amorphous In-Ga-Zn-O (In:Ga:Zn = 3:2:1), O atom (neighbours Ga at 1.79 Å (which has 4 O), Zn at 1.99 Å (5 O), In at 2.17 Å (6 O); 3.92 Å from the defect) at an O vacancy (charge 0; the missing O was bonded to 2 In, 1 Ga and 1 Zn; nearest metals In at 1.7 Å, Ga at 1.8 Å, Zn at 2.2 Å, In at 2.4 Å and In at 3.4 Å) by r²SCAN (remark: such values missed their lab check; a learned potential made the glass; the sign means little, as η is near 1) → ¹⁷O NMR quadrupolar coupling parameter C_Q 4.17 MHz, asymmetry parameter η of the electric field gradient tensor 0.93
SiHCl₃* → SiHCl₂* + Cl* on CoSi(100) (Co/Si-terminated) with 2.6 nm⁻² of preadsorbed acetylacetonate, 1.56 nm² cell, acac: acetylacetonate by r2SCAN+rVV10//rev-vdW-DF2 (remark: the same calculation in rev-vdW-DF2 missed its lab check on clean surfaces' barriers; a lower path may have been missed; DFT didn't follow the whole path; the slab's lower magnetic state isn't used) → activation energy (Ea) relative to the adsorbed reactant state 1.26 eV, activation barrier for the back reaction starting from separately adsorbed products 2.04 eV, Ea,app (from the gas-phase reactant) 0.71 eV
cubic diamond (C), Ir at a substitutional site, charge 0, spin 1/2, about C3v symmetry, nucleus: C with 3 C at 1.50 Å and 1 Ir at 1.84 Å, 1.84 Å from the atom with the most spin by r2SCAN on HSE06 geometries → local spin population from Voronoi analysis 0.274 electrons
GeS₂ glass, reaction Ge-S + H2 → Ge-H + H-S of one molecule with one Ge-S bond, lowest located in a site search for this bond type by rev-vdW-DF2 on r2SCAN+rVV10 geometries (remark: the same calculation in r2SCAN+rVV10 missed its lab check on reaction energies; a learned potential made the glass; the attacked bond doesn't fully break) → net reaction energy E_rxn (reference: molecule in vacuum and empty glass matrix, negative values favorable) -0.48 eV